formula & symmetry & system & method & lowest of the three local vibrational mode energies of Br (host atoms fixed) [meV] & second-lowest of the three local vibrational mode energies of Br (host atoms fixed) [meV] & highest vibrational mode energy ħω of Br (host atoms fixed) [meV] \\
\hline
WC & P-6m2 & Br migration by the interstitial mechanism, at rest Br takes a site of C and pushes that atom out, at the highest saddle for diffusion within the (001) plane, Br next to 3 C and 6 W, host C displaced off the lattice sites & r2SCAN meta-GGA & 32 & 34 & 49 \\